Computed values

At the DFT (r2SCAN) level, substitutional Gd on the Ti site in tetragonal BaTiO3 (remark: the perfect host is probably unstable at 0 K) shows a N_unpaired (excluding 4f, q = +1) of 0.0, a N_unpaired (excluding 4f, q = 0) of 1 and a N_unpaired (excluding 4f, q = -1) of 0.0.

According to RPBE, a single indium adatom at the B-type step edge, with its triangular microfacet, on platinum (111) has a ΔE(terrace → step foot) of -0.369 eV.

At the DFT (r2SCAN) level, an O atom (neighbours In at 2.07 Å (which has 5 O), In at 2.12 Å (6 O), In at 2.20 Å (5 O); 2.66 Å from the defect) at interstitial H (charge -1; as H on metal; nearest metals In at 1.8 Å, In at 2.0 Å, In at 2.9 Å, In at 3.1 Å and In at 3.1 Å) in In2O3 in the amorphous phase (remark: not checked against measurements; a learned potential made the glass; usually not the lowest form at this charge; includes a lasting rearrangement of the glass; without the cell's charged background, about 0.2 eV higher per unit of positive charge; with the core hole its sign may differ) shows an initial-state O 1s core-level binding energy shift relative to the O average in the defect-free film of -0.36 eV and an O 1s binding energy shift in the initial-state approximation, relative to the same atom without the defect of -0.48 eV.

At the G0W0@ωB97X-D3(BJ)//ωB97X-D3(BJ) level, gaseous SiH3CH2SiH2Me (name: 1,3-disilabutane) shows an ionisation energy of occupied level 7, counted from the highest, degenerate levels grouped of 14.3 eV, an ionisation energy of occupied level 8, counted from the highest, degenerate levels grouped of 14.6 eV, an ionisation energy of occupied level 9, counted from the highest, degenerate levels grouped of 14.9 eV, an ionisation energy of occupied level 10, counted from the highest, degenerate levels grouped of 16.9 eV and an ionisation energy of occupied level 11, counted from the highest, degenerate levels grouped of 17.7 eV.

At the HISS level, substitutional Sb on the Hf site in HfZrO4 in Pc, #7 (spin state with total moment 0 μB for defect charge -3 and 1 μB for defect charge -4, metastable form of the defect at charge -4) (remark: one charge is never the lowest (negative U); the same atoms are lower as another defect; such values missed their lab check) shows a vertical absorption energy for exciting an electron from the defect at charge -4 to the conduction band of 1.91 eV.

According to hybrid DFT (HSE06), the oxygen vacancy after NH addition in the near-interface region of an all-amorphous SiO2-on-InGaZnO4 stack (model #2) (in the amorphous InGaZnO4, 2.3 Å away from interface 1) (remark: one site in one model; the defect moves or rebonds away from this site; an unsure charge correction; a lower structure may be missing; the passivant doesn't stay bonded at the defect; includes a wider rearrangement of the stack; not checked against measurements) has a binding energy relative to an isolated NH radical (positive if bound) with the Fermi level at the valence band maximum of amorphous InGaZnO4 of 7.32 eV and a binding energy of NH relative to the free radical (Fermi energy at the centre of the band gap of amorphous InGaZnO4, positive if favourable) of 2.31 eV.

According to DFT-PBEsol, an uncharged 180° domain wall in an SnS-type monolayer of Ge2SSe (Ge and S above, Ge and Se below) (started on a row with a lower metal, two walls per 10 cells) (remark: not checked against measurements; the wall may be at a saddle, and functionals differ widely) has a σ_DW (negative if stripe domains are more stable) of 48.22 meV/Å, a DW thickness via the steepest gradient between neighboring rows of 6.1 Å and a maximum polar displacement between domain walls normalized to the single-domain value of 0.98.

According to HSE06 ΔSCF on r2SCAN+rVV10 geometries, a C atom (bonded to 3 H and C; one of 2 alike) of intact adsorbed iPrOH on bare InP(110) (coverage 0.68 per nm²) (remark: not checked against measurements) has a C 1s BE shift relative to C bonded to 3 H and C in isolated gas-phase IPA, 2-atom average of -0.66 eV.

At the hybrid DFT (HSE06) level, the B–Si complex (B_C–Si_C) in 4H-SiC in P6_3mc, #186 (4H polytype, charge 0, spin 1/2, on the quasi-cubic site of C and the quasi-cubic site of C, about C1 symmetry, nucleus: B with 4 Si at 1.92 to 1.98 Å, part of the defect and with the most spin) (remark: in a test radical the isotropic part was over 25% off the all-electron value) shows a principal ¹¹B hyperfine coupling constant of smallest magnitude of 3.98 MHz, a ¹¹B principal hyperfine component A_2 (intermediate in magnitude) of 5.28 MHz, a ¹¹B principal hyperfine component A_zz (largest in magnitude) of 53.5 MHz and a core-polarization contribution to the ¹¹B isotropic hyperfine coupling constant of -21.6 MHz.

According to DD-PBE0 + transition-state theory with r2SCAN prefactors, interstitial H in amorphous InGaZnO4 (cooled at 270 K/ps) (168-atom sample no. 8) (remark: a learned potential made the glass; the activation energy is too high, to judge by measurements) has a log₁₀(D / cm² s⁻¹) at 100 °C for E_F = E_CBM, including trapping at q = -1 of -17.9 and a log₁₀(D / cm² s⁻¹) at 200 °C for E_F = E_CBM, including trapping at q = -1 of -14.4.

According to DD-PBE0 on HSE06 geometries, Y on La's site next to Zr on La's site in hexagonal La2O3 in P-3m1 (charge 0, spin 1/2, about Cs symmetry, nucleus: La with 7 O at 2.34 to 2.77 Å, 6.46 Å from the atom with the most spin, mean of 2 alike) (remark: this charge is never the stable one) has a local spin population from Voronoi analysis of 0.004 electrons.

At the HSE06 on r2SCAN geometries level, a Ga atom (bonded to 4 O; 3.89 Å from the defect) at interstitial H (charge -1; as a hydroxyl; nearest metals Ga at 2.4 Å, In at 2.7 Å, In at 2.8 Å, Ga at 3.0 Å and Ga at 3.1 Å) in a-InGaO (In:Ga = 1:1) (remark: such values missed their lab check; a learned potential made the glass; it may ionize in a larger cell; metals trap two of the electrons, and in HSE06 such forms are almost never as stable as charge +1) shows a ⁷¹Ga C_Q of -21.0 MHz.

According to TASK, an O vacancy near the SiO2/Si0.75Ge0.25(001) interface, with Si0.75Ge0.25 strained to Si (within a-SiO2, 0.4 Å beyond interface 1, first shell of 2 Si) (remark: one site in one model; shallow levels aren't counted) has a stable charge state for E_F from E_V to E_C in Si0.75Ge0.25 of 0.00 e.

According to HISS, F on S's site in 2H-MoS2 in P63/mmc (net spin 0 μB at charge +1 and 1 μB at charge 0) (remark: such values missed their lab check) has a relaxation energy in charge state +1, from the equilibrium geometry of charge state 0 of 0.43 eV, a dimensionless Huang–Rhys coupling constant S for the defect relaxing in charge state +1 from its charge 0 geometry of 13, an energy of the effective phonon mode at charge +1, 1D configuration coordinate for the +1/0 transition of 32 meV, a relaxation energy in charge state 0, from the equilibrium geometry of charge state +1 of 0.30 eV, a dimensionless Huang–Rhys coupling constant S for the defect relaxing in charge state 0 from its charge +1 geometry of 13 and an energy of the effective phonon mode at charge 0, 1D configuration coordinate for the +1/0 transition of 22 meV.

At the r2SCAN+rVV10 level, anatase TiO2 with 1 B for Ti and 1 interstitial H in 16 formula units (lowest arrangement found, stress-free) (remark: this method missed its lab check; the rutile cell can't hold a distortion that may lower it; these methods wrongly put other TiO2 phases below rutile) shows a ΔE vs. rutile of 19.3 meV per formula unit.

At the ωB97M-V/C-PCM//B3LYP-D4 level, OH⁻-mediated Si–N bond scission in the SiCN model cluster SiF3-N(CH3)SiH3 in water (3 extra explicit H2O, [etchant] = 1 M, associative pathway) (remark: this method missed its lab check; ωB97M-V's Si-N barriers are far below those from measured etch rates) shows a maximum Gibbs energy rise from the reactants or any minimum to a later transition state at 25 °C of 45.7 kJ mol⁻¹ and a common logarithm of the transition-state theory (TST) rate per bond per second in 1 molar etchant at 25 °C of 4.8.

At the r2SCAN on HSE06 geometries level, the Nb–H complex (Nb_Hf–H_i) in m-HfO2 (charge -1, spin 1/2, about C1 symmetry, nucleus: O with 2 Hf at 2.01 to 2.09 Å, 1 Nb at 2.10 Å and 1 H at 2.13 Å, 2.1 Å from the atom with the most spin) (remark: in a test radical the isotropic part was over 25% off the all-electron value) shows an isotropic part of the ¹⁷O hyperfine tensor of -1.51 MHz and a ¹⁷O anisotropic HFCC A_aniso (A∥ = A_iso + 2A_aniso) of -3.85 MHz.

At the rev-vdW-DF2 level, the adsorbed-state dissociation Al(N(CH3)2)Cl2* → AlCl2* + N(CH3)2* on RuAl(110) terminated by both Al and Ru (remark: this method puts whole depositions too far uphill) shows a ΔE_rxn (species adsorbed separately) of 0.57 eV.

At the r2SCAN+rVV10 level, a single Cr adatom on clean Si(100)-p(2×2) with buckled dimers (remark: this method missed its lab check on barriers; the adatom is metastable, as it's lower once it enters or rearranges the surface; probably depends on the cell's size) shows a hopping diffusion barrier E_hop along the lowest-barrier direction of 0.431 eV.

At the G0W0@r2SCAN + r2SCAN relaxation energies level, substitutional Ir on the In site in InAlP2 in P-4m2, #115 (remark: spin-orbit coupling matters here, and is left out; less sure for a partly filled d or f shell; not converged with the cell's size; not checked against measurements) shows a (+1/0) level relative to the valence band maximum of 0.92 eV and a (0/-1) level relative to the valence band maximum of 1.47 eV.

At the r2SCAN on HSE06 geometries level, substitutional Ni on the Ti site in anatase TiO2 in I4_1/amd, #141 (spin-1 defect with charge -2, near-D2d geometry) shows a summed spin population Σρ(Ni) of 1.67 electrons, a summed spin population Σρ(O) of 0.25 electrons and a summed spin population Σρ(Ti) of 0.08 electrons.

According to B2GP-PLYP-D3(BJ)//ωB97X-D3(BJ), the gas-phase dissociation InMe2(iPr-amd) → InMe2 + iPr-amd (iPr-amd: N,N'-diisopropylacetamidinato) (remark: not checked against measurements) has a dissociation energy at 0 K of 3.93 eV.

At the ωB97M-V//ωB97X-D3(BJ) level, the gas-phase protolysis Pt(CH2CHCH2)2 + CH3CH2OH → Pt(CH2CHCH2)(CH3CH2O) + CH3CHCH2 (remark: this method missed its lab check on transition metals' reaction enthalpies) shows a heat of reaction ΔH at 298 K of 69.9 kJ mol⁻¹, a Gibbs free energy of the products relative to the reactants at 100 °C and 1 bar of 61.0 kJ mol⁻¹, a Gibbs free energy of the products relative to the reactants at 200 °C and 1 bar of 59.7 kJ mol⁻¹, a Gibbs free energy of the products relative to the reactants at 300 °C and 1 bar of 58.6 kJ mol⁻¹ and a Gibbs free energy of the products relative to the reactants at 400 °C and 1 bar of 57.7 kJ mol⁻¹.

According to r2SCAN on HSE06 geometries, a N interstitial defect in wurtzite ZnO (charge 0, spin 1/2, about Cs symmetry, nucleus: O with 4 Zn at 1.96 to 1.97 Å, 3.21 Å from the atom with the most spin, mean of 2 alike) has a local spin population from Voronoi analysis of 0.004 electrons.

At the DD-RSH-CAM level, Fe on Ga's site in zinc-blende GaAs in F-43m (remark: unreliable, as a larger cell changes the relaxation energy greatly; this method missed its lab check on levels) shows a lattice relaxation energy for electron capture by the 0 charge state of 0.11 eV.

According to HSE06 band edges on the r2SCAN+rVV10 line-up, a ferroelectric Pca2_1 Hf0.5Zr0.5O2(001) film sandwiched between W(110) electrodes under short-circuit conditions (8 cation planes thick, ordered alloy, bcc W strained to fit the film, abrupt single-domain model, polarization counted from cubic fluorite, with Mo in place of all the outermost cations and 1 O added for each outermost cation at its top interface, polarized away from the top interface) (remark: this method missed its lab check; sensitive to spin) has an E_C − E_F at the interface that the polarisation points away from of 2.63 eV, an electron injection barrier at the electrode to which the polarization points of 2.47 eV, a hole Schottky barrier height with polarization pointing away from the interface of 3.16 eV and an E_F − E_V at the interface that the polarisation points towards of 3.33 eV.

According to HSE06 ΔSCF, a Ga atom (bonded to 3 N at 1.85 to 1.88 Å; 2.4 Å from the defect's centre; 3.3 Å into the GaN from the interface) at an N vacancy (charge +3; 4.4 Å into the GaN from the interface) in a stack of SiO2 film on the GaN(1-100) substrate (remark: atoms' shifts narrowly missed their lab check; one small model of the interface) has a Ga 2p core-level shift (CLS) referenced to the same atom in the defect-free cell of 2.21 eV.

At the r2SCAN+rVV10 level, a C atom (bonded to 3 H and Ga; one of 2 alike) of intact adsorbed GaMe2(OiPr) on (101) surface of α-cristobalite SiO2 with a single-silanol density of 4.9 nm⁻² (adsorption density 0.61 nm⁻²) shows a d_C-H of 1.09 Å, a d_C-Ga of 1.95 Å and a perpendicular height above the outermost heavy atom of the adsorbate-free substrate of 1.3 Å.

According to DD-r2SCAN, Ca on Ga's site next to P on N's site in wurtzite GaN in P63mc (net spin 1 μB at charge +2 and 0 μB at charge +1, in a metastable form at charge +1) (remark: it has rearranged away from the named sites; one charge is never the lowest (negative U)) has a generalized coordinate change ΔQ, charge states +2/+1 of 2.79 amu^½ Å and a peak atomic displacement for the +2/+1 charge-state pair of 0.21 Å.

According to PBE0-D3(BJ)/SMD//B3LYP-D4, the aqueous cleavage of the Si-O bond of SiF3-OSi(OH)3 (a cluster model of SiO2) by acid hydrolysis with H3O⁺ (4 further explicit waters, etchant at 1 mol/L, associative path) (remark: this method missed its lab check; probably too high, as the hydronium must stay beside the bond) has a Gibbs free energy change at 25 °C on going from the separated reactants to transition state 4 (breaking of the Si-O bond) of 49.4 kJ mol⁻¹ and a ΔG(separated reactants → product complex) at 25 °C of 33.3 kJ mol⁻¹.

At the hybrid DFT (HSE06) level, substitutional Mn on the Sn site in rutile SnO2 in P4_2/mnm, #136 (charge -1, spin 2, about C2h symmetry, nucleus: Sn with 6 O at 2.00 to 2.08 Å, 3.71 Å from the atom with the most spin, mean of 2 alike) shows a local spin population from Voronoi analysis of 0.003 electrons, an atomic s spin population ρ_s (PAW sphere) of 0.002 electrons, a local p-channel spin population (PAW-sphere projection) of 0.002 electrons and a d contribution to the site's PAW-sphere spin magnetisation of 0.001 electrons.

According to PBEsol + Landauer transport, Ag substituting for Al at the Σ5 (310)[001] symmetric tilt grain boundary in θ-CuAl2 (2.2 solute atoms per nm²) (remark: the same calculation in r2SCAN missed its lab check on pure metals' clean boundaries; may include another fault beside the boundary; may not be converged) has an increase in resistance-area product over the clean boundary of 0.121 fΩ m², a Sharvin-corrected specific resistance of 0.568 fΩ m², a mean electron reflectivity of 35.2 % and a Landauer conductance per unit area of 0.6195 ×10¹⁵ S/m².